crystal; symmetry; case; theory; remark; result
Y2IrNiAl; Imm2; neutral Ir vacancy, 30-atom cell; PBEsol; -; density of states within about 0.4 eV of the Fermi energy 0.791 states/eV per atom
TaNbCu₃Al₃; P4mm; neutral Cu vacancy (next to 4 Al, 4 Cu and 4 Nb), 32-atom supercell; vdW-DF2; -; density of states within about 0.4 eV of the Fermi energy 0.608 states/eV per atom
bcc W; -; Re substitutional, substitution level 1/32; PBEsol; -; density of states within about 0.4 eV of the Fermi energy 0.566 states/eV per atom
Fe2Al3Si; Fd-3m; -; optB86b-vdW; -; density of states within about 0.4 eV of the Fermi energy 0.585 states/eV per atom
Mn₃Al₂B₂; Cmmm; neutral Al on the Mn site (6-fold site), 35-atom supercell; PBEsol; -; "density of states within about 0.4 eV of the Fermi energy 0.642 states/eV per atom; spin polarization around the Fermi energy -26.83 %; total magnetization of the cell 7.953 μ_B; maximum local spin moment 1.660 μ_B"
ScTe; P6₃/mmc; -; LDA; -; density of states within about 0.4 eV of the Fermi energy 0.591 states/eV per atom
AgCu₂TiS₄; I4̄2m; Br dopant on a S site, substitution level 1/16; r2SCAN; -; density of states within about 0.4 eV of the Fermi energy 0.605 states/eV per atom
Sc₃Cu₂Al; P4/mmm; neutral Sc vacancy (8-fold site), 24-atom supercell; HSE06; -; density of states within about 0.4 eV of the Fermi energy 0.497 states/eV per atom
VSnSe₄; -; S dopant on a Se site (next to 2 Sn and 1 V) in a sheet, x_S = 6.25%; PBEsol; -; "density of states within about 0.4 eV of the Fermi energy 0.447 states/eV per atom; spin polarization around the Fermi energy 2.09 %; total magnetization of the cell 1.499 μ_B; maximum local spin moment 0.441 μ_B"
AgCu₅Sn₂; Pmm2; Sb dopant on a Sn site (site 2 of 2), x_Sb = 25%; r2SCAN; -; density of states within about 0.4 eV of the Fermi energy 0.234 states/eV per atom
AuAg₃; I4/mmm; -; MN12-L; doubtful; density of states within about 0.4 eV of the Fermi energy 0.261 states/eV per atom
Ti₆CuZn; P4/mmm; -; HISS; -; density of states within about 0.4 eV of the Fermi energy 0.848 states/eV per atom